First-principles data

InSnVBr₆ (P312), thallium-on-indium substitution (Tl_In), site fraction 1/6
functional: PBEsol
net spin magnetization integrated over the cell: 12 μ_B
maximum local spin moment: 1.995 μ_B

In₇Te₁₀ (R32)
functional: PBE0-1/3
calculated largest spacing between adjacent energy levels near the Fermi level: 2.913 eV
calculated occupied-unoccupied gap: 2.913 eV

Mg6GaSn (P4/mmm), neutral Mg vacancy (next to 4 Ga and 8 Mg), 32-atom cell
functional: r2SCAN
DOS within ~0.4 eV of EF: 0.363 states/eV per atom

Zr₃S₃Se₂Te (Cm)
functional: HSE06+D3
length of lattice vector a: 19.43 Å
unit cell dimension b: 3.750 Å
cell length c: 6.397 Å
volumetric mass density: 4.673 g/cc
nearest-neighbor distance averaged over all atoms: 2.608 Å
angle β between the conventional lattice vectors a and c: 92.47 deg